First-principles data

Task: estimate the HSE06 on r2SCAN geometries result for an O atom (bonded to 2 In and 2 Zn; 3.81 Å from the defect) at an O vacancy holding one H (charge +1; as H on metal; the missing O was bonded to 2 In and 2 Zn; nearest metals In at 1.9 Å, Zn at 2.0 Å, Zn at 2.4 Å, In at 2.6 Å and Ga at 3.5 Å) in amorphous oxide with a metal composition of In:Ga:Zn = 5:1:3 (remark: such values missed their lab check; a learned potential made the glass).
Answer: electric quadrupole coupling constant C_Q of the O-17 nucleus -1.51 MHz

Q: What does HSE06 on r2SCAN geometries give for an O atom (bonded to 2 Ga and 1 Zn; 2.83 Å from the defect) at interstitial H (charge -1; as H on metal; nearest metals Ga at 1.6 Å, Ga at 2.7 Å, Zn at 2.8 Å, Zn at 3.0 Å and Ga at 3.0 Å) in gallium zinc oxide (amorphous, 2 Ga per 1 Zn) (remark: such values missed their lab check; a learned potential made the glass; usually not the lowest form at this charge; includes a lasting rearrangement of the glass)?
A: The electric quadrupole coupling constant C_Q of the O-17 nucleus is 3.77 MHz.

Q: What does LAK on r2SCAN geometries give for an O atom (bonded to 1 Ga and 3 Zn; 3.74 Å from the defect) at interstitial H (charge -1; as a hydroxyl; nearest metals Zn at 2.4 Å, Zn at 2.5 Å, Zn at 2.5 Å, Zn at 2.6 Å and Ga at 2.8 Å) in gallium zinc oxide (amorphous, 1 Ga per 5 Zn) (remark: such values missed their lab check; a learned potential made the glass; metals trap two of the electrons, and in HSE06 such forms are almost never as stable as charge +1; includes a lasting rearrangement of the glass)?
A: The electric quadrupole coupling constant C_Q of the O-17 nucleus is -1.79 MHz.

Q: What does HSE06 on r2SCAN geometries give for an O atom (bonded to 2 In and 2 Ga; 2.82 Å from the defect) at interstitial H (charge -1; as H on metal; nearest metals Zn at 1.8 Å, In at 1.8 Å, Zn at 3.2 Å, Ga at 3.4 Å and Ga at 3.7 Å) in amorphous oxide with a metal composition of In:Ga:Zn = 4:1:1 (remark: such values missed their lab check; a learned potential made the glass; usually not the lowest form at this charge; includes a lasting rearrangement of the glass)?
A: The electric quadrupole coupling constant C_Q of the O-17 nucleus is -3.86 MHz.

Q: What does HSE06 on r2SCAN geometries give for an O atom (bonded to 3 In and 1 Ga; 3.35 Å from the defect) at an O vacancy (charge 0; the missing O was bonded to 3 In; nearest metals In at 1.6 Å, In at 1.9 Å, In at 2.3 Å, In at 3.3 Å and In at 3.5 Å) in indium gallium oxide (amorphous, 2 In per 1 Ga) (remark: such values missed their lab check; a learned potential made the glass)?
A: The electric quadrupole coupling constant C_Q of the O-17 nucleus is -4.15 MHz.

Task: estimate the HSE06 on r2SCAN geometries result for an O atom (bonded to 2 In and 1 Zn; 2.86 Å from the defect) at interstitial H (charge -1; as H on metal; nearest metals In at 1.9 Å, In at 2.0 Å, In at 3.0 Å, Zn at 3.5 Å and Zn at 3.6 Å) in amorphous oxide with a metal composition of In:Ga:Zn = 2:1:3 (remark: such values missed their lab check; a learned potential made the glass; usually not the lowest form at this charge; includes a lasting rearrangement of the glass).
Answer: electric quadrupole coupling constant C_Q of the O-17 nucleus 4.60 MHz

Task: estimate the HSE06 on r2SCAN geometries result for an O atom (bonded to 1 In and 2 Ga; 3.31 Å from the defect) (the lower in coupling of 2 such) at interstitial H (charge -1; as a hydroxyl; nearest metals Ga at 2.4 Å, Ga at 2.5 Å, In at 2.6 Å, Ga at 2.8 Å and In at 3.2 Å) in amorphous In-Ga-Zn oxide (In:Ga:Zn = 2:3:1) (remark: such values missed their lab check; a learned potential made the glass; the structure isn't a minimum in HSE06; metals trap two of the electrons, and in HSE06 such forms are almost never as stable as charge +1).
Answer: electric quadrupole coupling constant C_Q of the O-17 nucleus 5.38 MHz

Q: What does LAK on r2SCAN geometries give for an O atom (bonded to 3 Ga and 1 Zn; 3.72 Å from the defect) at an O vacancy (charge +2; the missing O was bonded to 3 Ga; nearest metals Ga at 1.7 Å, Ga at 2.4 Å, Ga at 2.7 Å, Ga at 2.9 Å and Ga at 3.2 Å) in amorphous Ga-Zn oxide (Ga:Zn = 5:1) (remark: such values missed their lab check; a learned potential made the glass)?
A: The electric quadrupole coupling constant C_Q of the O-17 nucleus is 2.56 MHz.

Q: What does LAK on r2SCAN geometries give for an O atom (bonded to 1 Ga and 3 Zn; 2.84 Å from the defect) at an O vacancy holding one H (charge -1; as H on metal; the missing O was bonded to 2 Ga and 1 Zn; nearest metals Ga at 1.7 Å, Ga at 2.0 Å, Zn at 2.2 Å, Ga at 3.6 Å and Ga at 3.6 Å) in amorphous Ga-Zn oxide (Ga:Zn = 1:1) (remark: such values missed their lab check; a learned potential made the glass; metals trap two of the electrons; the sign means little, as η is near 1)?
A: The electric quadrupole coupling constant C_Q of the O-17 nucleus is 2.67 MHz.

Q: What does r²SCAN give for an O atom (bonded to 2 In and 2 Zn; 3.89 Å from the defect) at an O vacancy with one H 3.3 Å away (charge -1; as H on metal; the missing O was bonded to 2 In and 2 Zn; the metals nearest to the vacant site are In at 1.6 Å, Zn at 1.8 Å, Zn at 2.0 Å, Zn at 2.3 Å and Zn at 3.6 Å) in amorphous oxide with a metal composition of In:Ga:Zn = 5:1:6 (remark: such values missed their lab check; a learned potential made the glass; it may ionize in a larger cell; metals trap two of the electrons, and in HSE06 such forms are almost never as stable as charge +1)?
A: The electric quadrupole coupling constant C_Q of the O-17 nucleus is -2.05 MHz and the quadrupolar asymmetry is 0.46.

Task: estimate the r²SCAN result for an O atom (bonded to 2 In, 1 Ga and 1 Zn; 2.52 Å from the defect) at an O vacancy holding one H (charge -1; as H on metal; the missing O was bonded to 1 In, 2 Ga and 1 Zn; nearest metals Zn at 1.9 Å, Ga at 1.9 Å, In at 2.5 Å, Ga at 2.9 Å and Ga at 3.1 Å) in InGaZnO4 with an amorphous structure (remark: such values missed their lab check; a learned potential made the glass; it may ionize in a larger cell; metals trap two of the electrons, and in HSE06 such forms are almost never as stable as charge +1; includes a lasting rearrangement of the glass).
Answer: electric quadrupole coupling constant C_Q of the O-17 nucleus 5.29 MHz and quadrupolar asymmetry 0.34

Task: estimate the r²SCAN result for an O atom (bonded to 1 In, 2 Ga and 1 Zn; 3.25 Å from the defect) at an O vacancy holding one H (charge -1; as H on metal; the missing O was bonded to 3 Ga; nearest metals Ga at 1.5 Å, Ga at 2.1 Å, Ga at 2.4 Å, Ga at 3.7 Å and Ga at 3.8 Å) in amorphous oxide with a metal composition of In:Ga:Zn = 1:4:1 (remark: such values missed their lab check; a learned potential made the glass; metals trap two of the electrons, and in HSE06 such forms are almost never as stable as charge +1).
Answer: electric quadrupole coupling constant C_Q of the O-17 nucleus 3.11 MHz and quadrupolar asymmetry 0.22

Q: What does r²SCAN give for an O atom (bonded to 2 Ga and 1 Zn; 2.49 Å from the defect) at an O vacancy with one H 3.9 Å away (charge -1; as H on metal; the missing O was bonded to 2 Ga and 1 Zn; the metals nearest to the vacant site are Zn at 1.2 Å, Ga at 1.8 Å, Ga at 2.2 Å, Zn at 3.1 Å and Zn at 3.6 Å) in amorphous oxide with a metal composition of In:Ga:Zn = 1:3:2 (remark: such values missed their lab check; a learned potential made the glass; metals trap two of the electrons, and in HSE06 such forms are almost never as stable as charge +1; includes a lasting rearrangement of the glass)?
A: The electric quadrupole coupling constant C_Q of the O-17 nucleus is 5.94 MHz and the quadrupolar asymmetry is 0.39.

Q: What does r²SCAN give for an O atom (neighbours Ga at 1.90 Å (which has 5 O), In at 2.01 Å (4 O), In at 2.03 Å (5 O); 2.67 Å from the defect) at an O vacancy (charge 0; the missing O was bonded to 4 In; nearest metals In at 1.9 Å, In at 2.3 Å, In at 2.6 Å, In at 2.6 Å and In at 2.8 Å) in amorphous oxide with a metal composition of In:Ga:Zn = 3:1:1 (remark: such values missed their lab check; a learned potential made the glass; it may ionize in a larger cell)?
A: The electric quadrupole coupling constant C_Q of the O-17 nucleus is 5.68 MHz and the quadrupolar asymmetry is 0.20.

Task: estimate the LAK on r2SCAN geometries result for an O atom (bonded to 4 Zn; 2.65 Å from the defect) at an O vacancy (charge 0; the missing O was bonded to 1 In and 3 Zn; nearest metals Zn at 1.3 Å, Zn at 1.5 Å, Zn at 2.1 Å, In at 2.6 Å and In at 3.4 Å) in indium zinc oxide (amorphous, 1 In per 5 Zn) (remark: such values missed their lab check; a learned potential made the glass; includes a lasting rearrangement of the glass).
Answer: electric quadrupole coupling constant C_Q of the O-17 nucleus -2.03 MHz

Q: What does r²SCAN give for an O atom (bonded to 3 In; 2.61 Å from the defect) at an O vacancy with one H 3.7 Å away (charge -1; as H on metal; the missing O was bonded to 1 In and 2 Ga; the metals nearest to the vacant site are In at 1.5 Å, In at 2.0 Å, In at 2.4 Å, In at 3.3 Å and Ga at 3.3 Å) in indium gallium oxide (amorphous, 1 In per 1 Ga) (remark: such values missed their lab check; a learned potential made the glass; it may ionize in a larger cell; metals trap two of the electrons, and in HSE06 such forms are almost never as stable as charge +1)?
A: The electric quadrupole coupling constant C_Q of the O-17 nucleus is 5.20 MHz and the quadrupolar asymmetry is 0.13.

Q: What does LAK on r2SCAN geometries give for an O atom (bonded to 3 Ga; 2.85 Å from the defect) at an O vacancy (charge 0; the missing O was bonded to 3 Ga; nearest metals Ga at 1.4 Å, Ga at 1.7 Å, Ga at 2.1 Å, Ga at 3.1 Å and Ga at 3.6 Å) in amorphous In-Ga oxide (In:Ga = 1:5) (remark: such values missed their lab check; a learned potential made the glass)?
A: The electric quadrupole coupling constant C_Q of the O-17 nucleus is 4.68 MHz.

Q: What does HSE06 on r2SCAN geometries give for an O atom (bonded to 2 In and 1 Zn at 1.87 to 2.09 Å) in indium zinc oxide (amorphous, 2 In per 1 Zn) (undefected host, quenched structure no. 6) (remark: such values missed their lab check; a learned potential made the glass; the sign means little, as η is near 1)?
A: The electric quadrupole coupling constant C_Q of the O-17 nucleus is 4.22 MHz.

Q: What does LAK on r2SCAN geometries give for an O atom (bonded to 1 In and 2 Ga; 2.70 Å from the defect) at an O vacancy with two H 2.1 and 4.1 Å away (charge +2; as one H on metal and a hydroxyl; the missing O was bonded to 1 In and 2 Ga; the metals nearest to the vacant site are Ga at 2.4 Å, In at 2.5 Å, Ga at 2.6 Å, In at 3.2 Å and In at 3.3 Å) in amorphous oxide with a metal composition of In:Ga:Zn = 3:2:1 (remark: such values missed their lab check; a learned potential made the glass; the sign means little, as η is near 1)?
A: The electric quadrupole coupling constant C_Q of the O-17 nucleus is -3.80 MHz.

Q: What does r²SCAN give for an O atom (bonded to 4 In; 3.06 Å from the defect) at an O vacancy (charge +2; the missing O was bonded to 3 In; nearest metals In at 2.3 Å, In at 2.5 Å, In at 2.8 Å, In at 3.2 Å and In at 3.2 Å) in indium zinc oxide (amorphous, 5 In per 1 Zn) (remark: such values missed their lab check; a learned potential made the glass; the sign means little, as η is near 1)?
A: The electric quadrupole coupling constant C_Q of the O-17 nucleus is 2.26 MHz and the quadrupolar asymmetry is 0.99.

Q: What does r²SCAN give for an O atom (bonded to 1 In and 2 Ga at 1.85 to 2.10 Å) (the higher in coupling of 2 such) in indium gallium oxide (amorphous, 1 In per 2 Ga) (undefected host, quenched structure no. 8) (remark: such values missed their lab check; a learned potential made the glass)?
A: The electric quadrupole coupling constant C_Q of the O-17 nucleus is 5.19 MHz and the quadrupolar asymmetry is 0.39.

Q: What does HSE06 on r2SCAN geometries give for an O atom (bonded to 2 Ga and 1 Zn; 2.82 Å from the defect) at interstitial H (charge -1; as a hydroxyl; nearest metals Zn at 2.3 Å, Zn at 2.5 Å, Ga at 2.6 Å, Ga at 2.6 Å and Zn at 2.7 Å) in amorphous In-Ga-Zn oxide (In:Ga:Zn = 1:3:6) (remark: such values missed their lab check; a learned potential made the glass; it may ionize in a larger cell; metals trap two of the electrons, and in HSE06 such forms are almost never as stable as charge +1; the sign means little, as η is near 1)?
A: The electric quadrupole coupling constant C_Q of the O-17 nucleus is 5.34 MHz.

Q: What does HSE06 on r2SCAN geometries give for an O atom (bonded to 1 In and 2 Ga; 3.09 Å from the defect) at an O vacancy holding one H (charge -1; as H on metal; the missing O was bonded to 4 In; nearest metals In at 1.7 Å, In at 2.3 Å, In at 2.4 Å, In at 2.7 Å and In at 3.2 Å) in amorphous In-Ga oxide (In:Ga = 3:1) (remark: such values missed their lab check; a learned potential made the glass; it may ionize in a larger cell; metals trap two of the electrons, and in HSE06 such forms are almost never as stable as charge +1)?
A: The electric quadrupole coupling constant C_Q of the O-17 nucleus is 5.21 MHz.

Task: estimate the HSE06 on r2SCAN geometries result for an O atom (bonded to 2 In and 2 Zn; 2.63 Å from the defect) at an O vacancy (charge +2; the missing O was bonded to 4 Zn; nearest metals Zn at 2.0 Å, Zn at 2.1 Å, Zn at 2.3 Å, Zn at 2.5 Å and Zn at 3.5 Å) in indium zinc oxide (amorphous, 1 In per 2 Zn) (remark: such values missed their lab check; a learned potential made the glass; includes a lasting rearrangement of the glass).
Answer: electric quadrupole coupling constant C_Q of the O-17 nucleus -1.95 MHz

Task: estimate the LAK on r2SCAN geometries result for an O atom (bonded to 3 Ga; 2.75 Å from the defect) at an O vacancy (charge +2; the missing O was bonded to 3 Ga; nearest metals Ga at 1.8 Å, Ga at 2.5 Å, Ga at 2.5 Å, Ga at 2.5 Å and Ga at 3.1 Å) in amorphous Ga2O3 (remark: such values missed their lab check; a learned potential made the glass; includes a lasting rearrangement of the glass).
Answer: electric quadrupole coupling constant C_Q of the O-17 nucleus 5.60 MHz

Task: estimate the r²SCAN result for an O atom (bonded to 3 Ga and 1 Zn at 1.88 to 2.12 Å) in gallium zinc oxide (amorphous, 1 Ga per 2 Zn) (undefected host, quenched structure no. 4) (remark: such values missed their lab check; a learned potential made the glass).
Answer: electric quadrupole coupling constant C_Q of the O-17 nucleus 2.89 MHz and quadrupolar asymmetry 0.53

Q: What does r²SCAN give for an O atom (neighbours Ga at 1.80 Å (which has 4 O), Zn at 1.96 Å (4 O), In at 2.13 Å (5 O); 3.04 Å from the defect) at interstitial H (charge -1; as H on metal; nearest metals In at 1.7 Å, Ga at 2.5 Å, Ga at 3.1 Å, Ga at 3.1 Å and In at 3.2 Å) in amorphous oxide with a metal composition of In:Ga:Zn = 1:2:1 (remark: such values missed their lab check; a learned potential made the glass; usually not the lowest form at this charge)?
A: The electric quadrupole coupling constant C_Q of the O-17 nucleus is -4.00 MHz and the quadrupolar asymmetry is 0.73.

Q: What does HSE06 on r2SCAN geometries give for an O atom (bonded to 3 In; to 4 In without the defect; 1.89 Å from the defect) at interstitial H (charge +1; as a hydroxyl; nearest metals In at 2.8 Å, In at 2.9 Å, In at 2.9 Å, In at 3.0 Å and In at 3.0 Å) in amorphous In-Ga-Zn oxide (In:Ga:Zn = 10:1:1) (remark: such values missed their lab check; a learned potential made the glass; includes a lasting rearrangement of the glass)?
A: The electric quadrupole coupling constant C_Q of the O-17 nucleus is 4.69 MHz.

Task: estimate the HSE06 on r2SCAN geometries result for an O atom (bonded to 4 In; 3.28 Å from the defect) at an O vacancy (charge 0; the missing O was bonded to 3 In; nearest metals In at 1.8 Å, In at 2.0 Å, In at 2.6 Å, In at 3.5 Å and In at 3.8 Å) in In2O3 with an amorphous structure (remark: such values missed their lab check; a learned potential made the glass; the structure isn't a minimum in HSE06).
Answer: electric quadrupole coupling constant C_Q of the O-17 nucleus -2.65 MHz

Q: What does HSE06 on r2SCAN geometries give for an O atom (bonded to 3 In; 2.75 Å from the defect) at interstitial H (charge +1; as a hydroxyl; nearest metals Zn at 2.3 Å, In at 2.5 Å, In at 2.5 Å, In at 2.7 Å and In at 2.8 Å) in indium zinc oxide (amorphous, 1 In per 3 Zn) (remark: such values missed their lab check; a learned potential made the glass)?
A: The electric quadrupole coupling constant C_Q of the O-17 nucleus is 5.07 MHz.

Q: What does LAK on r2SCAN geometries give for an O atom (bonded to 1 In and 3 Zn; 3.55 Å from the defect) at interstitial H (charge +1; as a hydroxyl; nearest metals Zn at 2.5 Å, Zn at 2.5 Å, Zn at 2.5 Å, In at 2.7 Å and In at 2.8 Å) in indium zinc oxide (amorphous, 1 In per 1 Zn) (remark: such values missed their lab check; a learned potential made the glass; includes a lasting rearrangement of the glass)?
A: The electric quadrupole coupling constant C_Q of the O-17 nucleus is 1.55 MHz.

Task: estimate the r²SCAN result for an O atom (bonded to 3 In and 1 Zn; 3.11 Å from the defect) at an O vacancy with one H 4.2 Å away (charge -1; as H on metal; the missing O was bonded to 4 Zn; the metals nearest to the vacant site are Zn at 1.5 Å, Zn at 1.7 Å, In at 2.1 Å, Zn at 2.7 Å and Zn at 3.3 Å) in amorphous oxide with a metal composition of In:Ga:Zn = 1:1:4 (remark: such values missed their lab check; a learned potential made the glass; it may ionize in a larger cell; metals trap two of the electrons, and in HSE06 such forms are almost never as stable as charge +1).
Answer: electric quadrupole coupling constant C_Q of the O-17 nucleus -2.23 MHz and quadrupolar asymmetry 0.39